{"compound": "Co8Si3Ge", "space_group": "Pm, monoclinic", "method": "r2SCAN", "remark": "doubtful", "mixing enthalpy with respect to Pnma Co2Si and Pnma Co2Ge [meV/atom]": 5.889}